Calculated properties

According to r²SCAN, Mo substituting for Si at the coincidence interface of tetragonal MoSi₂(110) with Ti-terminated TiN(111) (0.71 nm² per antisite atom, 4:9 surface unit cells, rotation angle 0.1°, misfit strains of 0.9% and 0.6% taken up by TiN) (remark: this method missed its lab check; an idealized interface, with no sites tried inside the TiN; the conductor would break within itself first) has an antisite-induced change in W_sep per atom, Rice–Wang thermodynamic model, antisite on the TiN fracture surface (negative if embrittling) of 1.66 eV and a change in the work of separation per unit area, antisite atom on the TiN fracture surface of 0.38 J/m².

At the RPBE level, Si substituting for Co at the coincidence interface of B20 CoSi(001) with TiN(001) (one antisite atom per 0.77 nm², matched at 4:9 surface cells, rotated by 0°, TiN strained by -2.4% and -2.4%) (remark: the same calculation in r2SCAN missed its lab check; an idealized interface, with no sites tried inside the TiN; the interface was relaxed in a higher electronic state; the host has moments that may be an artifact) shows an antisite-induced change in W_sep per atom, Rice–Wang thermodynamic model, antisite on the TiN fracture surface (negative if embrittling) of 0.79 eV.

At the GGA-PBEsol level, Cu substituting for Al at the coincidence interface of Al-terminated θ-CuAl2(001) with O-terminated α-quartz SiO2(0001) (1.08 nm² per antisite atom, 3:5 surface unit cells, rotation angle 15°, misfit strains of 3.5% and -0.4% taken up by SiO₂) (remark: the same calculation in r2SCAN missed its lab check; an idealized interface, with no sites tried inside the SiO2; the partner has distorted; a lower structure may exist; the conductor would break within itself first; the fracture surfaces are metastable; the bare oxygen-rich face may have a lower form) shows an antisite-induced change in W_sep per atom, Rice–Wang thermodynamic model, antisite on the CuAl₂ fracture surface (negative if embrittling) of 0.12 eV.

At the r²SCAN level, Sc in place of an interfacial Al atom in the Al₃Sc(111)/Ru(0001) coincidence cell (0.87 nm² per antisite atom, 3:13 coincidence of surface unit cells, 16.1° in-plane rotation, strain in Ru of 2.7% and 2.7%) (remark: this method missed its lab check; an idealized interface, with no sites tried inside the Ru; the conductor would break within itself first) shows an antisite-induced change in W_sep per atom, Rice–Wang thermodynamic model, antisite on the Al₃Sc fracture surface (negative if embrittling) of -0.07 eV and a change in the work of separation per unit area, antisite atom on the Al₃Sc fracture surface of -0.01 J/m².

According to RPBE, Al substituting for Ni at the coincidence interface of NiAl(110) with Ru(0001) (one antisite atom per 0.93 nm², matched at 8:15 surface cells, rotated by 30°, Ru strained by -0.2% and -2.2%) (remark: the same calculation in r2SCAN missed its lab check; an idealized interface, with no sites tried inside the Ru; the conductor would break within itself first) has an antisite-induced change in W_sep per atom, Rice–Wang thermodynamic model, antisite on the NiAl fracture surface (negative if embrittling) of 0.32 eV.

At the r²SCAN level, Mo substituting for Si at the tetragonal MoSi₂(110)/Ta-terminated WC-type TaN(0001) coincidence interface (0.71 nm² per antisite atom, 4:9 surface unit cells, rotation angle 0.1°, misfit strains of 2.8% and 2.5% taken up by TaN) (remark: this method missed its lab check; an idealized interface, with no sites tried inside the TaN; the host has moments that may be an artifact; the conductor would break within itself first) shows an antisite-induced change in W_sep per atom, Rice–Wang thermodynamic model, antisite on the TaN fracture surface (negative if embrittling) of 1.25 eV and a change in the work of separation per unit area, antisite atom on the TaN fracture surface of 0.28 J/m².

At the GGA-PBEsol level, Ir_Al at the Σ5 (310)[001] STGB of CsCl-type IrAl (one antisite per 0.85 nm² of boundary area) (remark: not checked against measurements) shows an antisite-induced change in the ideal work of separation, per antisite atom, in the Rice-Wang model (negative if cohesion is weakened), antisite atom at the lowest-energy site on either fracture surface of 1.32 eV.

According to RPBE, silicon substituted for nickel at the (110) twin boundary in MnP-structured NiSi (one antisite per 0.68 nm² of boundary area) (remark: not checked against measurements; the fracture surfaces are metastable) has an antisite-induced change in the ideal work of separation, per antisite atom, in the Rice-Wang model (negative if cohesion is weakened), antisite atom at the lowest-energy site on either fracture surface of -1.59 eV.

At the r²SCAN level, nickel substituted for silicon at the coincidence interface between silicon-terminated NiSi₂(111) and tantalum-terminated WC-structured TaN(0001) (0.88 nm² per antisite atom, 7:12 surface unit cells, rotation angle 10.9°, misfit strains of -1% and -1% taken up by TaN) (remark: this method missed its lab check; an idealized interface, with no sites tried inside the TaN; the host has moments that may be an artifact; the conductor would break within itself first) shows an antisite-induced change in W_sep per atom, Rice–Wang thermodynamic model, antisite on the NiSi₂ fracture surface (negative if embrittling) of 0.16 eV and a change in the work of separation per unit area, antisite atom on the NiSi₂ fracture surface of 0.03 J/m².

At the GGA-PBEsol level, Sc-site Al at the commensurate Al₃Sc(111)/TiN(111) heterointerface, N-terminated on the TiN side (0.87 nm² per antisite atom, 1:4 surface unit cells, rotation angle 0°, misfit strains of -3.4% and -3.4% taken up by TiN) (remark: the same calculation in r2SCAN missed its lab check; an idealized interface, with no sites tried inside the TiN; the conductor would break within itself first) shows an antisite-induced change in W_sep per atom, Rice–Wang thermodynamic model, antisite on the Al₃Sc fracture surface (negative if embrittling) of 0.26 eV.

According to GGA-PBEsol, Cu substituting for Al at the coincidence interface of Al-terminated θ-CuAl2(001) with Ti(0001) (1.08 nm² per antisite atom, 3:15 coincidence of surface unit cells, 15° in-plane rotation, strain in Ti of 0.1% and -3.6%) (remark: the same calculation in r2SCAN missed its lab check; an idealized interface, with no sites tried inside the Ti; the partner has distorted; the interface was relaxed in a higher electronic state; the conductor would break within itself first) has an antisite-induced change in W_sep per atom, Rice–Wang thermodynamic model, antisite on the CuAl₂ fracture surface (negative if embrittling) of 0.05 eV.

According to RPBE, Si substituting for Ti at the coincidence interface of C54 TiSi2(001) with Ru(0001) (one antisite atom per 0.79 nm², matched at 1:3 surface cells, rotated by 29.9°, Ru strained by 2% and 1.4%, with a the shortest axis and c the longest) (remark: the same calculation in r2SCAN missed its lab check; an idealized interface, with no sites tried inside the Ru; the conductor would break within itself first) has an antisite-induced change in W_sep per atom, Rice–Wang thermodynamic model, antisite on the TiSi₂ fracture surface (negative if embrittling) of -0.73 eV.

At the RPBE level, Ni substituting for Al at the coincidence interface of NiAl(110) with bcc Ta(110) (0.70 nm² per antisite atom, 2:3 coincidence of surface unit cells, 0° in-plane rotation, strain in Ta of 0.1% and 0.1%) (remark: the same calculation in r2SCAN missed its lab check; an idealized interface, with no sites tried inside the Ta; the conductor would break within itself first) shows a Rice-Wang change in the work of separation per antisite atom, antisite on the Ta fracture surface (negative if embrittling) of 1.05 eV.

According to GGA-PBEsol, the Σ5 (210)[001] symmetric tilt CSL boundary in L1₂ Al₃Sc with Al substituted by Sc (one antisite per 1.12 nm² of boundary area) (remark: not checked against measurements) has an antisite-induced change in the ideal work of separation, per antisite atom, in the Rice-Wang model (negative if cohesion is weakened), antisite atom at the lowest-energy site on either fracture surface of -0.22 eV.

At the GGA-PBEsol level, Si substituting for Co at the coincidence interface of B20 CoSi(001) with Ru(0001) (0.96 nm² per antisite atom, 5:15 coincidence of surface unit cells, 11.6° in-plane rotation, strain in Ru of 2.5% and -1.4%) (remark: the same calculation in r2SCAN missed its lab check; an idealized interface, with no sites tried inside the Ru; the interface was relaxed in a higher electronic state; the conductor would break within itself first) shows an antisite-induced change in W_sep per atom, Rice–Wang thermodynamic model, antisite on the CoSi fracture surface (negative if embrittling) of 0.01 eV.

According to r²SCAN, ruthenium substituting for aluminum at the Σ9 (221)[11̄0] symmetric tilt grain boundary in CsCl-type RuAl (one antisite per 0.80 nm² of boundary area) (remark: not checked against measurements) has an antisite-induced change in the ideal work of separation, per antisite atom, in the Rice-Wang model (negative if cohesion is weakened), antisite atom at the lowest-energy site on either fracture surface of 0.15 eV, a change in the work of separation per unit area, antisite atom at its most stable site on either fracture surface of 0.03 J/m² and a free-surface segregation energy in RuAl, antisite at its most stable site on either fracture surface, referenced to a bulk substitutional site (negative if bound) of -0.07 eV.